{"formula": "AgAl7", "sg": "P4/mmm, No. 123", "case": "Ag_Al^× (site 3 of 4), 32-atom cell, Al-rich", "xc": "DFT-PBEsol", "remark": "doubtful", "formation energy [eV]": 0.12}
{"formula": "ZrTiAs2", "sg": "P-3m1, No. 164", "case": "(11-20) face, 5.5 Å film", "xc": "DFT-PBEsol", "density of states within about 0.2 eV of the Fermi energy [states/eV per atom]": 0.598}
{"formula": "Hf6CN", "sg": "P-31c, No. 163", "xc": "DFT-PBEsol", "compression modulus [GPa]": 153}
{"formula": "Fe7Co", "sg": "I4/mmm", "case": "(100) surface, 7.9 Å film", "xc": "DFT-PBEsol", "density of states within about 0.2 eV of the Fermi energy [states/eV per atom]": 1.010, "spin polarization near the Fermi level [%]": -1.39, "maximum site-projected spin moment [Bohr magnetons]": 2.674}
{"formula": "Zn8Se3Te5", "sg": "P3m1, No. 156", "case": "Sb_Se (site 3 of 3), 1 in 9", "xc": "hybrid DFT (HSE06)", "remark": "doubtful", "calculated width of the largest electronic gap close to EF [eV]": 1.406}
{"formula": "Hf3ZrPt4Pd8", "sg": "I4/mmm, No. 139", "xc": "DFT-PBEsol", "density of states within about 0.4 eV of the Fermi energy [states/eV per atom]": 0.388, "energy of mixing ΔE_mix (reference states: HfPtPd2 and ZrPtPd2, both in space group P4/mmm) [meV atom⁻¹]": 0.803}
{"formula": "BaAl2Se2Te2", "sg": "Cccm, No. 66", "case": "V_Al^×, 28-atom cell, from the pure elements", "xc": "hybrid DFT (HSE06)", "formation energy [eV]": 3.95}
{"formula": "In3GaAl2AsP5", "sg": "Cm", "xc": "DFT (r2SCAN)", "volume [Å^3/atom]": 23.3}
{"formula": "SrPd2GaSi", "sg": "P4/nmm, No. 129", "case": "(1 0 0) face, 8.6 Å film", "xc": "DFT (r2SCAN)", "WF [eV]": 3.56}
{"formula": "CsClF", "sg": "I4/mmm", "xc": "PET-MAD-S 1.6+D3(BJ) (machine-learned potential)", "second-order elastic constant C44 [GPa]": 6.98, "Hill-averaged Poisson ratio": 0.313, "longitudinal acoustic velocity (polycrystalline average) [km s⁻¹]": 3.094, "aggregate shear-wave velocity VS [km s⁻¹]": 1.613, "θD from the mean sound velocity [K]": 176.4}
{"formula": "Pd5CuSn2", "sg": "Pbam", "case": "neutral Pd vacancy (site 3 of 3), 32-atom cell", "xc": "DFT (r2SCAN)", "density of states within about 0.4 eV of the Fermi energy [states/eV per atom]": 0.363}
{"formula": "Tl2CS3", "sg": "C2/c", "xc": "DFT (r2SCAN)", "average distance from S to the nearest atom [Å]": 1.714}